Simulation summary

Within PBE0, La2AlGaO6 (space group C2/m) (remark: doubtful: it includes the strain energy of another functional's geometry) is found to have a formation energy referenced to the Imma phases of LaGaO3 and LaAlO3 of 3.821 meV per atom.